First-principles data

α-quartz SiO2 (P3221), Hf on Si's site next to a vacancy of O, charge -1, spin 1/2, about C1 symmetry, nucleus: Hf with 3 O at 1.96 to 1.97 Å and 1 Si at 2.62 Å, part of the defect and with the most spin / HSE06 hybrid DFT (remark: hardly checked against measurements for such a metal; a lower, rearranged state exists; the orbital term is left out, and may be large; the isotropic part lacks core polarization) / smallest-magnitude principal value of the ¹⁷⁷Hf hyperfine tensor -9.03 MHz / intermediate-magnitude principal value of the ¹⁷⁷Hf hyperfine tensor 23.4 MHz / ¹⁷⁷Hf principal hyperfine coupling constant (largest in magnitude) 65.7 MHz
m-hafnium oxide, Ru<sub>i</sub> defect, charge +1, spin 1/2, about Ci symmetry, nucleus: Hf with 7 O at 2.04 to 2.24 Å, 7.03 Å from the atom with the most spin, mean of 2 alike / HSE06 hybrid DFT (remark: hardly checked against measurements for such a metal; the isotropic part lacks core polarization) / smallest-magnitude principal value of the ¹⁷⁷Hf hyperfine tensor 1.26 MHz / intermediate-magnitude principal value of the ¹⁷⁷Hf hyperfine tensor 1.29 MHz / ¹⁷⁷Hf principal hyperfine coupling constant (largest in magnitude) 1.44 MHz
HZO (Pc, No. 7), nearest-neighbor v<sub>O</sub>–v<sub>O</sub> pair, polar orthorhombic phase, Hf and Zr in alternate (001) planes, charge +1, spin 1/2, on the O site with 1 Hf and 2 Zr at a mean 2.11 Å and the O site with 2 Hf and 2 Zr at a mean 2.19 Å, about C1 symmetry, nucleus: Hf with 6 O at 2.03 to 2.24 Å, 3.91 Å from the atom with the most spin / HSE06 hybrid DFT (remark: the isotropic part lacks core polarization) / smallest-magnitude principal value of the ¹⁷⁷Hf hyperfine tensor 78.6 MHz / intermediate-magnitude principal value of the ¹⁷⁷Hf hyperfine tensor 80.2 MHz / ¹⁷⁷Hf principal hyperfine coupling constant (largest in magnitude) 102 MHz
zircon-type hafnium silicate, nearest-neighbor v<sub>O</sub>–H<sub>i</sub> pair, charge -2, spin 1/2, about C1 symmetry, nucleus: Hf with 1 H at 2.02 Å and 7 O at 2.09 to 2.33 Å, 3.13 Å from the atom with the most spin / HSE06 hybrid DFT (remark: hardly checked against measurements for such a metal; the orbital term is left out, and may be large; the isotropic part lacks core polarization) / smallest-magnitude principal value of the ¹⁷⁷Hf hyperfine tensor 61.6 MHz / intermediate-magnitude principal value of the ¹⁷⁷Hf hyperfine tensor 66.9 MHz / ¹⁷⁷Hf principal hyperfine coupling constant (largest in magnitude) 87.4 MHz